Calculated properties

| formula | case | functional | remark | bare-substrate work function [eV] |
|---|---|---|---|---|
| bare (110)-oriented tungsten surface | ordered monolayer of the alkyne C12H5F17 (R-C≡CH → RCC* + ½ H2, R = 1H,1H,2H,2H-perfluorodecyl), 3.54 molecules per nm², 1 per cell | optB88-vdW on rev-vdW-DF2 geometries | not checked against measurements; noisy by about 0.05 eV | 5.05 |
| bare (110)-oriented molybdenum surface | ordered monolayer of the amine C10H6F17N (R-NH2 → RNH2*, R = 1H,1H,2H,2H-perfluorodecyl), 3.58 molecules per nm², 1 per cell | optB88-vdW on rev-vdW-DF2 geometries | not checked against measurements; noisy by about 0.05 eV | 4.85 |
| bare (111)-oriented silver surface | ordered monolayer of the thiol C11H24S (R-SH → RS* + ½ H2, R = undecyl), 3.97 molecules per nm², 2 per cell | rev-vdW-DF2 | not checked against measurements | 4.80 |
| bare (111)-oriented copper surface | ordered monolayer of the amine C8H19N (R-NH2 → RNH2*, R = octyl), 5.21 molecules per nm², 2 per cell | r2SCAN+rVV10 on rev-vdW-DF2 geometries | not checked against measurements | 4.95 |
| bare (0001)-oriented ruthenium surface | ordered monolayer of the thiol C11H24OS (R-SH → RS* + ½ H2, R = 11-hydroxyundecyl), 3.97 molecules per nm², 1 per cell | optB88-vdW on rev-vdW-DF2 geometries | not checked against measurements; noisy by about 0.05 eV | 5.32 |
| bare (111)-oriented gold surface | ordered monolayer of the thiol C12H10S (R-SH → RS* + ½ H2, R = biphenyl-4-yl), 3.92 molecules per nm², 2 per cell | rev-vdW-DF2 | not checked against measurements; without the herringbone reconstruction | 5.49 |
| bare (0001)-oriented cobalt surface | ordered monolayer of the sulfonic acid C12H26O3S (R-SO3H → RSO3* + ½ H2, R = dodecyl), 3.81 molecules per nm², 1 per cell | optB88-vdW on rev-vdW-DF2 geometries | not checked against measurements; noisy by about 0.05 eV | 5.23 |
| bare (111)-oriented iridium surface | ordered monolayer of the carboxylic acid C19H38O2 (R-COOH → RCOO* + ½ H2, R = octadecyl), 5.24 molecules per nm², 1 per cell | BEEF-vdW on rev-vdW-DF2 geometries | not checked against measurements | 5.72 |
| bare (110)-oriented tantalum surface | ordered monolayer of the carboxylic acid C9H18O2 (R-COOH → RCOO* + ½ H2, R = octyl), 3.72 molecules per nm², 2 per cell | rev-vdW-DF2 | not checked against measurements | 4.99 |
| pristine (100) face of TiN | ordered monolayer of the thiol C11H24S (R-SH → RS* + ½ H2, R = undecyl), 3.74 molecules per nm², 1 per cell | optB88-vdW on rev-vdW-DF2 geometries | not checked against measurements; noisy by about 0.05 eV | 3.20 |